r2SCAN+rVV10 run on shorted ZnO thin-film capacitor (wurtzite structure, (0001) orientation) with WN(0001) electrodes terminated by nitrogen, 8 cation planes thick, NiAs-type WN strained to fit the film, abrupt single-domain model, at the interface that the polarization points away from (remark: not checked against measurements; an electrode reconstructed) finished: number of contacts per unit area between film Zn and electrode W atoms = 3.7 per nm², shortest contact distance between film Zn and electrode W atoms = 2.65 Å, average Zn–W contact length (Zn in the film, W in the electrode) = 2.65 Å